Calculated properties

PdNi4Cu4 [I4/mmm], (001) surface, 7.1 Å film / HSEsol (remark: doubtful: it includes the strain energy of another functional's geometry) / surface energy per unit area 1.4 J/m2
ZrTaSi (100) surface [P4/nmm, no. 129], 5.7-Å-thick slab / r2SCAN+SOC / density of states within about 0.2 eV of the Fermi energy 1.006 states/eV per atom
MgCu2SiSe4 [I-42m, no. 121], substitutional germanium impurity at the silicon site, 1-in-4 replacement / r2SCAN / cell parameter a 5.689 Å / lattice constant c 10.92 Å / ⟨d_NN⟩ (dopant site, 4-fold coordination) 2.395 Å / relative change in mean atomic volume 0.775 %
HfZr5In4 (110) surface [P4/mmm, no. 123], 4.4-Å-thick slab / HISS / density of states within about 0.2 eV of the Fermi energy 1.198 states/eV per atom
Ti2Rh [I4/mmm, no. 139], substitutional calcium impurity at the rhodium site, 20% Ca doping / r2SCAN+D3(BJ) / density of states within about 0.4 eV of the Fermi energy 0.774 states/eV per atom
Ba4N2FBr [R-3m, no. 166], substitutional sulfur impurity at the nitrogen site, 1-in-8 replacement / HSE06 (remark: doubtful: it includes the strain energy of another functional's geometry) / substitution energy -2.2 eV
NbMo3S4Se4 [Pmm2, no. 25], neutral molybdenum vacancy defect (site 1 of 3), 24-atom simulation cell / r2SCAN+D3(BJ) / density of states within about 0.4 eV of the Fermi energy 0.610 states/eV per atom
La2AgAs [Cmcm, no. 63] / r2SCAN / cell parameter a 4.201 Å / b 19.48 Å / lattice constant c 5.918 Å / mass density 6.316 g/cm^3 / average nearest-neighbor distance 3.012 Å / min. internuclear distance 2.963 Å
CsTlCu2Cl4 (010) surface [I222, no. 23], 11.9-Å-thick slab / PBEsol / surface energy per unit area 0.1 J/m2
TaTcIrAl [F-43m], (110) surface, 10.9 Å film / rev-vdW-DF2 / density of states within about 0.2 eV of the Fermi energy 0.487 states/eV per atom
Sr3Au9Ag2 [C2/m], neutral Sr vacancy (16-fold site), 28-atom cell, from the pure elements / PBEsol / E_f 3.9 eV
Ga3Al4BN8 [Cm], neutral B interstitial, 48-atom cell / DSH (remark: doubtful) / calculated widest band gap in the vicinity of the Fermi level 1.976 eV
Sr6RhGa2 [P31m, no. 157] / BEEF-vdW / density of states within about 0.4 eV of the Fermi energy 0.765 states/eV per atom
Li4Mg4BiAs3 [P-43m, no. 215] / PET-OMAD-S (machine-learned potential) / B_0 43 GPa
La2AgSn2 (100) surface [P4/mbm, no. 127], 11.4-Å-thick slab / HSE06 (remark: doubtful: it includes the strain energy of another functional's geometry) / surface energy per unit area 1.0 J/m2
Y3GeC (100) surface [Cmcm, no. 63], 7.4-Å-thick slab / PBEsol / density of states within about 0.4 eV of the Fermi energy 0.616 states/eV per atom